Computed values

With rev-vdW-DF2, we obtain for an ordered monolayer of the thiol C11H24OS (R-SH → RS* + ½ H2, R = 11-hydroxyundecyl) on bare Pt(111) surface (Γ = 3.75 molecules nm⁻², 1/cell) (remark: this kind of calculation missed its lab check; such tilts were far too large) a tilt angle of the tails relative to the surface normal of 48 °.
With rev-vdW-DF2, we obtain for an ordered monolayer of the phosphonic acid C8H19O3P (R-PO(OH)2 → RPO3H* + ½ H2, R = octyl) on bare Ni(111) surface (Γ = 3.85 molecules nm⁻², 1/cell) (remark: this kind of calculation missed its lab check; such tilts were far too large) a tilt angle of the tails relative to the surface normal of 48 °.